{"compound": "S segregated at the Σ5 (310)[001] symmetric tilt grain boundary in fcc Ir", "system": "A = 0.94 nm² per solute", "method": "RPBE", "remark": "the same calculation in r2SCAN missed its lab check", "lowest segregation energy, referenced to a substitutional site in bulk Ir (negative values favour segregation) [eV]": -1.80}